Simulation summary

| Crystal | Case | Method | Remark | Energy with respect to surface-adsorbed N [eV] |
|---|---|---|---|---|
| subsurface N interstitial at the Ru(10-15) stepped surface | least tightly bound of 10 adsorbed N per cell (9.9 per nm²), incorporated at its most favorable site 2.15 to 4.3 Å into the slab, with the others kept on the surface | rev-vdW-DF2 | this method missed its lab check on pure metals; reference state: metastable, as a structure with two adatoms bonded lies lower | 0.99 |
| subsurface interstitial N under the Al/Rh-terminated RhAl(110) surface | the most weakly bound atom of an adsorbed layer of 5.3 N atoms/nm² (4 per cell), with the others left on the surface, most stable site 2.15 to 4.3 Å deep | rev-vdW-DF2 | this method missed its lab check on pure metals; reference state: metastable, as a structure with two adatoms bonded lies lower | 1.90 |
| Rh(100) with subsurface interstitial N | weakest-bound of 3 N_ads per cell (5.2 nm⁻²) taken to its lowest-energy N_sub site ≤ 2.15 Å deep, the rest remaining N_ads | RPBE on rescaled rev-vdW-DF2 geometries | the same calculation in rev-vdW-DF2 missed its lab check on pure metals | 1.27 |
| subsurface interstitial N under the Co/Si-terminated CoSi(100) surface | the most weakly bound atom of an adsorbed layer of 10.3 N atoms/nm² (8 per cell), with the others left on the surface, most stable site up to 2.15 Å deep | rev-vdW-DF2 | this method missed its lab check on pure metals; metastable, as a structure with a displaced host atom lies lower; reference state: metastable, as a structure with another adatom moved lies over 1 eV lower | -0.27 |